Compound	Space group	Theory	Volume-normalised absorption cross-section of a small spherical particle in water over 400–700 nm [μm²/μm³]	Volume-normalised absorption cross-section of a small spherical particle in water over 700–1350 nm [μm²/μm³]
Ti-Pd-Pt compound TiPd5Pt6	#71	r²SCAN	11	2.7
CsCl-type LuHg	-	r²SCAN	16	8.1
Sc2Pt3In2	C2/m	r²SCAN	16	4.9
Sc-Nb-Rh compound ScNbRh6	#225	r²SCAN	9.1	3.0